First-principles data

crystal, symmetry, method, result
monoclinic La2MnRhO6, "C2/m, #12", r²SCAN+U shifted to the HSE06 gap, n_∞ 2.53; electronic dielectric constant 6.40; RI at 589 nm 3.11; double refraction at long wavelengths 0.246; birefringence Δn at 589 nm 0.929; photon energy at which the direct absorption coefficient reaches 1 μm⁻¹ 2.04 eV
orthorhombic KIn2CrF6, "Pnnm, #58", r²SCAN+U shifted to the HSE06 gap, n_∞ 1.75; electronic dielectric constant 3.06; RI at 589 nm 1.80; double refraction at long wavelengths 0.032; birefringence Δn at 589 nm 0.037; ν_d 20